With r2SCAN, we obtain for the neutral Zn vacancy in BeZnGe2As4 in I-4, no. 82 a change in net spin moment caused by a single vacancy of 0.00 Bohr magnetons. Calculations on the neutral Ag vacancy in CsAgHfTe3 in Cmcm, no. 63 with r²SCAN+rVV10 yield a change in net spin moment caused by a single vacancy of 0.00 Bohr magnetons. With r2SCAN, we obtain for a neutral Ni vacancy in Ni3Pt13 in Amm2 a change in net spin moment caused by a single vacancy of -1.72 Bohr magnetons. With r2SCAN, we obtain for the neutral O vacancy in Li3InV2O8 in C2/m, no. 12 a change in net spin moment caused by a single vacancy of 0.00 Bohr magnetons. With r2SCAN, we obtain for the neutral Pb vacancy in ordered K1.75Li0.25Pb2O3 in R3, no. 146 a change in net spin moment caused by a single vacancy of 0.00 Bohr magnetons. With r2SCAN, we obtain for the neutral O vacancy in CaPb3Ru4O14 in R-3m, no. 166 a change in net spin moment caused by a single vacancy of 0.24 Bohr magnetons. With r²SCAN+rVV10, we obtain for the neutral S vacancy in Sb3Te2S in P-3m1, no. 164 a change in net spin moment caused by a single vacancy of 0.00 Bohr magnetons. Calculations on a neutral O vacancy in K2BiPaO6 in P23 with r2SCAN yield a change in net spin moment caused by a single vacancy of 0.00 Bohr magnetons. Calculations on the neutral Te vacancy in Al2GeTe2 in P21/m, no. 11 with r²SCAN+rVV10 yield a change in net spin moment caused by a single vacancy of 0.00 Bohr magnetons. With PBEsol, we obtain for a neutral Mg vacancy in MgNiIr in Imma a change in net spin moment caused by a single vacancy of 0.00 Bohr magnetons. With r²SCAN+rVV10, we obtain for the neutral Te vacancy in BaY2Te4 in Pnma, no. 62 a change in net spin moment caused by a single vacancy of 1.02 Bohr magnetons. Calculations on the neutral Cu vacancy in NaCuTe in P63/mmc, no. 194 with r²SCAN+rVV10 yield a change in net spin moment caused by a single vacancy of 0.00 Bohr magnetons. Calculations on the neutral O vacancy in cubic BaZrO3 with r2SCAN yield a change in net spin moment caused by a single vacancy of 0.00 Bohr magnetons. Calculations on the neutral In vacancy in Ba5In3HfTa3O18 in C2/m, no. 12 with r²SCANh yield a change in net spin moment caused by a single vacancy of 1 Bohr magnetons. Calculations on a neutral Ni vacancy in NiRu in Pmmn with r2SCAN yield a change in net spin moment caused by a single vacancy of 1.12 Bohr magnetons. With r2SCAN, we obtain for the neutral Sn vacancy in CaSn2Te3 in Immm, no. 71 a change in net spin moment caused by a single vacancy of 0.00 Bohr magnetons. With r2SCAN, we obtain for a neutral O vacancy in Sr2CoScPO3 in P4/nmm a change in net spin moment caused by a single vacancy of 1.26 Bohr magnetons. Calculations on the neutral O vacancy in Lu4HfGe3O14 in R-3m, no. 166 with r2SCAN yield a change in net spin moment caused by a single vacancy of 0.00 Bohr magnetons. With r2SCAN, we obtain for the neutral In vacancy in Th5Pt2In4 in Pbam, no. 55 a change in net spin moment caused by a single vacancy of -0.03 Bohr magnetons. With LDA, we obtain for the neutral Pd vacancy in TaPd3 in P63/mmc, no. 194 a change in net spin moment caused by a single vacancy of 0.00 Bohr magnetons. With r2SCAN, we obtain for a neutral Co vacancy in Co2Al9 in P21/c a change in net spin moment caused by a single vacancy of 0.00 Bohr magnetons. Calculations on the neutral O vacancy in Li5Mn6O16 in R32, no. 155 with r2SCAN yield a change in net spin moment caused by a single vacancy of 2 Bohr magnetons. Calculations on the neutral N vacancy in BeAl2SiN4 in Pc, no. 7 with r2SCAN yield a change in net spin moment caused by a single vacancy of 1 Bohr magnetons. Calculations on the neutral O vacancy in Hf3SnO2(AsO4)4 in Cm, no. 8 with r2SCAN yield a change in net spin moment caused by a single vacancy of 0.00 Bohr magnetons.